DFT results

According to rev-vdW-DF2//r2SCAN+rVV10, the etch step (*Si)SiF3 + *Si-F → *Si-*Si + SiF4(g) (SiF4 leaving, with a neighbour's F; once the site has reacted with 2 F2) on F/Si(110) at a coverage of one F on every top-layer Si atom (computational cell spanning 1.25 nm² in the surface plane) (remark: r2SCAN+rVV10 missed its lab check on desorption; may include the relief of strain in an etched pit) has a reaction energy (to the separated products) of -1.02 eV and a desorption energy of the gaseous product of 0.23 eV.
At the optB88-vdW//rev-vdW-DF2 level, CCHCHCHC* dissociation to CHCHCHC* + C* on C49-TiSi2(021) (Si termination, a < c < b setting) (remark: not checked against measurements) shows a reaction energy (each species adsorbed separately) of -0.28 eV.
According to r2SCAN+rVV10//rev-vdW-DF2, the reaction CH3* → CH2* + H* on Al-terminated θ-CuAl2(001) precovered with 8.2 CH3 per nm² (1.46 nm² of surface per periodic cell) (remark: not checked against measurements; the surface itself rearranges; the layer rearranges into a higher form than its reference, and a lower one may exist) has a reaction energy (each species adsorbed separately) of 0.24 eV.
At the rev-vdW-DF2//r2SCAN+rVV10 level, the reaction Mo(CO)6 → Mo(CO)5* + CO* at a full inhibitor layer of trimethylamine (bound by NMe3 → C3H8N* + ½ H2; 3.3 per nm²) on bare Mo(110) (1.54 nm² cell) (remark: not checked against measurements) shows a reaction energy (from the separated reactants to the adsorbed products) of -1.98 eV.
According to HSE06-D3(BJ)//r2SCAN+rVV10, the reaction acetone → C3H6O(CH3)* (in which the surface's Si-C bond parts, with what it took from the surface in brackets) on methylated amorphous SiO2 as a model for SiOCH, with 2.8 Si–CH3 nm⁻² and 1.4 OH nm⁻² (cell footprint 1.45 nm²) (remark: not checked against measurements; one patch of a glass that a learned potential made; the slab may have a lower form) has a reaction energy (from the separated reactants to the adsorbed products) of -1.52 eV.
At the rev-vdW-DF2 level, the H-elimination step cyclo[CH2CH2CH2CH2CHCH]* → cyclo[CH2CH2CH2CHCHCH]* + H* on an Ru(10-15) slab (remark: not checked against measurements) shows a reaction energy (each species adsorbed separately) of -0.64 eV.
According to rev-vdW-DF2, the reaction CH3C(O)N* → CH3CO* + N* on Co(0001) (remark: not checked against measurements) has a reaction energy (each species adsorbed separately) of 0.17 eV.
At the r2SCAN+rVV10 level, the reaction C2H5* → H* + C2H4(g) (β-hydride elimination; the group's β H atom goes to a surface Ge atom that is two bonds from its site) at the two atoms of one dimer (Ge-C2H5 and Ge-H) on otherwise unpassivated Si(001)-(2×1) with Ge in the topmost layer (cell cross-section 2.36 nm² parallel to the surface) (remark: not checked against measurements; a state with two lone dangling bonds may have a lower, spin-polarized form) shows a reaction energy (to the adsorbed products, before desorption) of 1.31 eV.
At the r2SCAN+rVV10//rev-vdW-DF2 level, Ni(CH2CHCH2)2(ads) → Ni(CH2CHCH2)(CH2CHCH)(ads) + H(ads) on Si-terminated NiSi2(111) (remark: this method puts whole depositions too far uphill) shows a reaction energy (each species adsorbed separately) of -0.01 eV.
At the ωB97M-V//r2SCAN+rVV10 with a CCSD(T) cluster correction level, the reaction SiH2(g) + H* → SiH3* (insertion in a surface bond) at a surface Ge atom on H-terminated Ge(001)-(2×1) (cell cross-section 2.56 nm² parallel to the surface) (remark: not checked against measurements; a structure isn't fully relaxed) shows a reaction energy (from the separated reactants to the product) of -2.88 eV.
At the rev-vdW-DF2 on r2SCAN+rVV10 geometries level, the reaction Si-N + NH3 → Si-NH2 + H-N of one molecule with one Si-N bond in non-crystalline Si2N2O (at one Si–N bond (1.76 Å) chosen for its low-lying transition state, where the attacked Si has 2 O and 2 N neighbors and the leaving N has 3 Si, at 116° and 130° to the bond) (remark: the same calculation in r2SCAN+rVV10 missed its lab check on reaction energies; a learned potential made the glass) shows a reaction energy (from the free gas and the empty glass, negative if favourable) of -0.40 eV.
At the r2SCAN+rVV10//rev-vdW-DF2 level, the surface reaction CH2OH_ads → CHOH_ads + H_ads on IrAl(110), Al/Ir termination (remark: not checked against measurements) shows a reaction energy (each species adsorbed separately) of -0.35 eV.
At the optB88-vdW//rev-vdW-DF2 level, the reaction SiBrCl2* → SiBrCl* + Cl* on Si-terminated TiSi(210) (axes b < c < a) (remark: not checked against measurements) shows a reaction energy (each species adsorbed separately) of -0.16 eV.
According to rev-vdW-DF2, the reaction Co(NO)* → Co* + NO* on Si-terminated CoSi2(111) precovered with 2.7 Co per nm² (1.12 nm² cell) (remark: this method puts whole depositions too far uphill; the program warned about an electronic state) has a reaction energy (each species adsorbed separately) of -0.09 eV.
According to r2SCAN+rVV10//rev-vdW-DF2, the reaction Ti(N(CH3)2)N* → TiN* + N(CH3)2* on N/Ti-terminated TiN(100) (remark: this method puts whole depositions too far uphill) has a reaction energy (each species adsorbed separately) of 1.41 eV.
At the optB88-vdW//rev-vdW-DF2 level, the reaction H2* → 2 H* on Al-terminated RuAl(100) precovered with 7.4 Al per nm² (1.07 nm² of surface per periodic cell) (remark: not checked against measurements; a stray imaginary mode, so a lower structure may lie near) shows a reaction energy (each species adsorbed separately) of 0.08 eV.
According to rev-vdW-DF2, *CH2CCH2 → *CH2CCH + *H over Ir(111) (remark: not checked against measurements) has a reaction energy (each species adsorbed separately) of -0.16 eV.
At the HSE06-D3(BJ)//r2SCAN+rVV10 level, the reaction [C4H9O3P]H* + HfCl4 → [C4H9O3P]HfCl3* + HCl at a full inhibitor layer of butylphosphonic acid (bound by BuPO3H2 + OH* → PC4H10O3* + H2O; 5.4 per nm²) on amorphous Al2O3 with 7.2 OH per 100 Å² of surface (cell footprint 1.11 nm²) (remark: not checked against measurements; a product has no bond to the surface, and might desorb; one patch of a glass that a learned potential made; other bonds change too; the reference layer relaxed to a lower form; the slab has a lower form) shows a reaction energy (from the separated reactants to the separated products) of 0.40 eV.
According to r2SCAN+rVV10//rev-vdW-DF2, Me-amd ligand loss from AlH2(Me-amd)* to give AlH2* and Me-amd* on the (111) surface of rhodium (Me-amd: N,N'-dimethylacetamidinate) (remark: this method puts whole depositions too far uphill; a bond is so stretched that an adsorbate may be little more than its pieces; the slab's lower magnetic state isn't used) has a reaction energy (each species adsorbed separately) of 0.62 eV.
According to r2SCAN on r2SCAN+rVV10 geometries, the reaction Si-N + H2 → Si-H + H-N of one molecule with one Si-N bond in amorphous SiBCN containing 8 atomic percent hydrogen (modeled as Si28B24N54C8H10) (minimum from a search over such bonds) (remark: the same calculation in r2SCAN+rVV10 missed its lab check on reaction energies; the glass is a bond-switching model; this glass's gap and easiest reactions may be those of defects) has a reaction energy (from the free gas and the empty glass, negative if favourable) of -1.70 eV.
At the rev-vdW-DF2 on r2SCAN+rVV10 geometries level, the reaction Si-O + H2O → Si-OH + H-O of one molecule with one Si-O bond in non-crystalline SiO2 with 1 mol of OH per 6 mol of Si (simulation cell Si36O75H6) (attack at the Si of one SiO4 unit, 1.62 Å bond picked for low final-state energy, leaving O shared by 2 Si with a bridging angle of 152°) (remark: the same calculation in r2SCAN+rVV10 missed its lab check on reaction energies; the glass is a bond-switching model) shows a reaction energy (from the free gas and the empty glass, negative if favourable) of -0.77 eV.
At the optB88-vdW//r2SCAN+rVV10 level, the reaction N-H* + SiMe3(NMe2) → N-SiMe3* + HNMe2 (SiMe3(NMe2) = (dimethylamino)trimethylsilane) on β-Si3N4(0001) with Si-H and NH surface densities of 6.0 and 6.0 nm⁻² (cell footprint 1.50 nm²) (remark: not checked against measurements) shows a reaction energy (from the separated reactants to the adsorbed products) of -0.17 eV, a reaction energy (from the separated reactants to the separated products) of 0.25 eV and a desorption energy of the gaseous product of 0.42 eV.
According to r2SCAN+rVV10, the etch step NF3(g) → F (on 1 Ti) + NF2 (on 1 Ti), where the NF2 is held only through its F, with no bond from its N to the surface (NF3 breaking its N-F bond) on (001)-oriented tetragonal SrTiO3 with a clean TiO2-terminated surface (simulation cell with a 1.21 nm² cross-section parallel to the surface) (remark: not checked against measurements; a far lower form of the product probably exists) has a reaction energy (from the separated reactants to the product) of -1.22 eV.
According to ωB97M-V//r2SCAN+rVV10, the reaction Ru(tmm)(CO)3 → Ru(tmm)(CO)2* + CO (Ru(tmm)(CO)3 = tricarbonyl(trimethylenemethane)ruthenium) on m-ZrO2(-111) hydroxylated with 4.5 bridging OH nm⁻² (cell footprint 1.33 nm²) (remark: not checked against measurements) has a reaction energy (from the separated reactants to the adsorbed products) of 0.19 eV, a reaction energy (from the separated reactants to the separated products) of 0.23 eV and a desorption energy of the gaseous product of 0.05 eV.
At the optB88-vdW//r2SCAN+rVV10 level, the reaction O-[C5H13O2Si]* + Hf(NMe2)4 → O-Hf(NMe2)3* + [C5H13O2Si]NMe2 (Hf(NMe2)4 = tetrakis(dimethylamido)hafnium) at a full inhibitor layer of trimethoxy(propyl)silane (bound by Si(nPr)(OMe)3 + H* → SiC5H13O2* + CH4O; 2.0 per nm²), less one molecule per cell, on native oxide of tungsten, modeled as amorphous WO3 with 4.1 OH per nm² (cell footprint 1.46 nm²) (remark: not checked against measurements; one patch of a glass that a learned potential made; the separated products may be too high) shows a reaction energy (from the separated reactants to the separated products) of -0.44 eV.
At the r2SCAN+rVV10//rev-vdW-DF2 level, Si2Cl6(ads) → SiCl2SiCl3(ads) + Cl(ads) on Si-terminated Mo3Si(110) (remark: not checked against measurements) shows a reaction energy (each species adsorbed separately) of -1.23 eV.
According to rev-vdW-DF2, Br loss from SiBrN(CH3)2* to give SiN(CH3)2* and Br* on the Si-terminated (10-11) facet of hexagonal-phase MoSi2 (remark: not checked against measurements; the surface itself rearranges) has a reaction energy (each species adsorbed separately) of -0.31 eV.
At the r2SCAN+rVV10 level, the etch step *NbF2 + *F → NbF3(g) (the Nb is an adatom, and takes F from the terrace) on Nb(110) with 3.3×10¹⁴ cm⁻² F adsorbed on the terrace (simulation cell with a 1.23 nm² cross-section parallel to the surface) (remark: not checked against measurements; the open-shell product is less sure) shows a reaction energy (to the separated products) of 4.56 eV and a desorption energy of the gaseous product of 3.92 eV.
According to optB88-vdW//r2SCAN+rVV10, the reaction Mo(CO)6 → Mo(CO)5* + CO* at a full inhibitor layer of bis(dimethylamino)dimethylsilane (bound by SiMe2(NMe2)2 → SiC4H12N* + C2H6N*; 1.3 per nm²) on bare W(110) (1.48 nm² cell) (remark: not checked against measurements; other bonds change too; the inhibitors move aside, over an unknown barrier) has a reaction energy (from the separated reactants to the adsorbed products) of -1.81 eV.
At the rev-vdW-DF2 level, BO* dissociation to B* and O* on the Si-terminated TaSi2(10-12) surface (remark: not checked against measurements; the surface itself rearranges) shows a reaction energy (each species adsorbed separately) of -0.63 eV.
At the HSE06-D3(BJ)//r2SCAN+rVV10 level, the reaction triazole → C2H2N3* + H* (by N-H scission; triazole = 1,2,4-triazole) on amorphous HfO2 with 6.7 OH per 100 Å² of surface (cell footprint 1.19 nm²) (remark: not checked against measurements; one patch of a glass that a learned potential made) shows a reaction energy (from the separated reactants to the adsorbed products) of -1.18 eV.
At the RPBE//rev-vdW-DF2 level, Ti(CH3)2Cl2 dissociation into Ti(CH3)Cl2 and CH3 on the Al-terminated (110) surface of γ-TiAl (remark: this method puts whole depositions too far uphill; may include the slab's own magnetism) shows a reaction energy (each species adsorbed separately) of 0.12 eV.